{"formula": "MoS2", "case": "sheet, two monolayers stacked with a 180° twist, sulfur above molybdenum", "xc": "vdW-DF-cx", "electron affinity [eV]": 4.23}
{"formula": "SnGeSi4", "sg": "I-4m2, tetragonal", "case": "superlattice with a 1 + 1 repeat", "xc": "GW (G0W0 from PBE)", "calculated band gap [eV]": 0.76}
{"formula": "Cs2SnCdI6", "sg": "P4/m, tetragonal", "xc": "DFT (LDA)", "remark": "doubtful: it includes the strain energy of another functional's geometry", "formation energy [eV/atom]": -1.32}
{"formula": "ScSbTe3", "case": "sheet, two layers, parallel, Te over Sb", "xc": "r2SCAN+D3(BJ)", "remark": "doubtful", "ionization energy [eV]": 3.51}
{"formula": "TiWCo4Al2", "sg": "P4/mmm, tetragonal", "case": "superlattice with a 1 + 1 repeat", "xc": "EAM (force field)", "volume [Å³/atom]": 13.9}
{"formula": "In2Al2PNSb2", "sg": "P3m1, trigonal", "case": "superlattice with a 1 + 1 repeat", "xc": "SevenNet-0 (machine-learned potential)", "shear modulus (Hill average) [GPa]": 10.35, "Young's modulus (Hill average) [GPa]": 29.09, "elastic constant C11 [GPa]": 63.91, "elastic constant C12 [GPa]": 50.71, "elastic constant C13 [GPa]": 36.06, "elastic constant C33 [GPa]": 86.45}
{"formula": "HfVSiGe", "sg": "Pmm2", "xc": "DFT (PBEsol)", "volume [Å³/atom]": 15.7}
{"formula": "CdF2", "case": "sheet, parallel-stacked bilayer with F directly above non-interfacial F", "xc": "HSEsol", "calculated smallest direct gap [eV]": 5.425}
{"formula": "GeBiSbTe4", "case": "sheet", "xc": "DFT (LDA)", "remark": "doubtful: it includes the strain energy of another functional's geometry", "formation energy [eV/atom]": -0.06}
{"formula": "TaCrP2", "sg": "Imm2, orthorhombic", "xc": "DFT (PBE)", "density of states within about 0.4 eV of the Fermi level [states/eV per atom]": 0.588, "spin polarisation near the Fermi level [%]": 8.02}
{"formula": "KTlTeCl6", "sg": "F-43m, cubic", "case": "superlattice with a 1 + 1 repeat", "xc": "DFT (r2SCAN)", "formation energy [eV/atom]": -1.20}
{"formula": "TiNbCrN3", "sg": "P-3m1, trigonal", "xc": "PET-OMat-S (machine-learned potential)", "volume [Å³/atom]": 9.8}
{"formula": "BaSrZn2N2F2", "sg": "P21/m", "case": "2 + 2 superlattice", "xc": "PET-MAD-S 1.6 (machine-learned potential)", "shear modulus (Hill average) [GPa]": 30.08, "Young's modulus (Hill average) [GPa]": 80.23, "Poisson's ratio (Hill average)": 0.334, "longitudinal speed of sound in a polycrystal [km/s]": 4.573, "transverse speed of sound in a polycrystal [km/s]": 2.286, "elastic Debye temperature [K]": 308.2}
{"formula": "ZrNbC2", "sg": "P4/mmm, tetragonal", "xc": "WC", "remark": "doubtful: it includes the strain energy of another functional's geometry", "formation energy [eV/atom]": -0.82}
{"formula": "WSe2", "case": "sheet, two layers, parallel, Se over Se", "xc": "DFT (LDA)", "binding energy of the two layers [J/m²]": 0.080}
{"formula": "Bi2Te2Se", "case": "sheet", "xc": "PBE+D3", "electron affinity [eV]": 4.47}
{"formula": "Ge4S2TeSe", "sg": "Pm, monoclinic", "case": "superlattice with a 1 + 1 repeat", "xc": "PET-MAD-S 1.6 (machine-learned potential)", "remark": "doubtful: it relaxed to a cell whose proportions differ from the given one's by over 8%", "volume [Å³/atom]": 23.9}
{"formula": "Y2TaNbO8", "sg": "P1, triclinic", "case": "superlattice with a 2 + 2 repeat", "xc": "PW91", "remark": "doubtful: it includes the strain energy of another functional's geometry", "formation energy [eV/atom]": -3.21}
{"formula": "RuIr", "sg": "P4/nmm, tetragonal", "case": "superlattice with a 2 + 2 repeat", "xc": "MACE-MPA-0 (machine-learned potential)", "volume [Å³/atom]": 14.2}
{"formula": "FePt2Ni", "sg": "Pmmm, orthorhombic", "xc": "DFT (LDA)", "net magnetic moment [μB/atom]": 0.89}
{"formula": "SnS2", "case": "sheet, 180°-twisted bilayer, S-on-S stacking", "xc": "HSE06+D3(BJ)", "calculated band gap [eV]": 2.31}
{"formula": "Cd3SSeTe", "sg": "Cm, monoclinic", "xc": "Stillinger-Weber (force field)", "volume [Å³/atom]": 28.6}
{"formula": "In2AlGaP2As2", "sg": "Pm, monoclinic", "case": "superlattice with a 3 + 3 repeat", "xc": "DFT (LDA)", "volume [Å³/atom]": 23.8}
{"formula": "NaLiTaNbO6", "sg": "R3, rhombohedral", "case": "superlattice with a 2 + 2 repeat", "xc": "DFT (PBEsol)", "volume [Å³/atom]": 11.3}